Calculated properties

TiSn2S4Se2 (C2/m)
functional: PBE+D3(BJ)
average layer-to-layer distance: 5.760 Å

monoclinic Hf1 S2 Se2 Sn1 (P2/m)
functional: PBE+D3(BJ)
average layer-to-layer distance: 5.905 Å

monoclinic ordered Hf0.4Zr0.6S2 (C2/m)
functional: r2SCAN+D3(BJ)
average layer-to-layer distance: 5.857 Å

monoclinic MoSeS (molybdenum sulfide selenide) (C2/m)
functional: r2SCAN+D3(BJ)
average layer-to-layer distance: 6.384 Å

monoclinic Nb1 Se4 W1 (Cm)
functional: r2SCAN+D3(BJ)
average layer-to-layer distance: 6.386 Å

monoclinic Pt1 S2 Se4 Sn2 (Cm)
functional: PBE+D3(BJ)
average layer-to-layer distance: 5.627 Å

SnGeSe2 (P21/m)
functional: rev-vdW-DF2
average layer-to-layer distance: 11.43 Å

monoclinic As2Se3 (arsenic selenide) (C2/m)
functional: PBE+D3(BJ)
average layer-to-layer distance: 6.564 Å

AgF2 (P21/c)
functional: PBE+D3(BJ)
average layer-to-layer distance: 3.026 Å

NbOI2 (C2)
functional: PBE+D3(BJ)
average layer-to-layer distance: 7.292 Å

monoclinic BiBr3 (bismuth bromide) (C2/m)
functional: r2SCAN+D3(BJ)
average layer-to-layer distance: 6.434 Å

monoclinic P1 Te3 Zn1 (C2/m)
functional: PBE+D3(BJ)
average layer-to-layer distance: 6.964 Å

monoclinic Bi1 Sb3 Te6 (Cm)
functional: PBE+D3(BJ)
average layer-to-layer distance: 6.210 Å

monoclinic Bi2 In1 Sb1 Te6 (Pm)
functional: PBE+D3(BJ)
average layer-to-layer distance: 9.954 Å

monoclinic Ge4 S2 Se1 Te1 (Pm)
functional: rev-vdW-DF2
average layer-to-layer distance: 11.23 Å

CdFeBr4 (C2/m)
functional: rVV10
average layer-to-layer distance: 6.178 Å

monoclinic Mo1 Nb1 S4 (Cm)
functional: PBE+D3(BJ)
average layer-to-layer distance: 5.834 Å

monoclinic Ge4 S1 Se1 Te2 (Pm)
functional: rev-vdW-DF2
average layer-to-layer distance: 11.47 Å

monoclinic S5 Se1 W3 (Cm)
functional: PBE+D3(BJ)
average layer-to-layer distance: 6.104 Å

monoclinic Hf1 S3 Se1 Sn1 (Cm)
functional: PBE+D3(BJ)
average layer-to-layer distance: 5.858 Å

HfZrS4 (C2/m)
functional: PBE+D3(BJ)
average layer-to-layer distance: 5.743 Å

CuSnO2 (P4mm), sheet, 2 layers
functional: PBE+D3(BJ)
remark: doubtful
average layer-to-layer distance: 4.380 Å

monoclinic Mo3 Sn1 Te8 (Pm)
functional: PBE+D3(BJ)
average layer-to-layer distance: 13.69 Å

SbNbS4 (P2/m)
functional: PBE+D3(BJ)
average layer-to-layer distance: 5.556 Å

monoclinic YCl3 (yttrium chloride) (C2/m)
functional: r2SCAN+D3(BJ)
average layer-to-layer distance: 5.913 Å

W2S3Se (Pm)
functional: PBE+D3(BJ)
average layer-to-layer distance: 6.136 Å

BiSbSeTe2 (Pm)
functional: PBE+D3(BJ)
average layer-to-layer distance: 9.953 Å

monoclinic Mo2 S5 Se1 Ta1 (Cm)
functional: PBE+D3(BJ)
average layer-to-layer distance: 5.927 Å

monoclinic In3 S1 Se2 (Cm)
functional: PBE+D3(BJ)
average layer-to-layer distance: 8.205 Å

monoclinic Ge1 Sb4 Sn1 Te8 (P2/m)
functional: rev-vdW-DF2
average layer-to-layer distance: 13.77 Å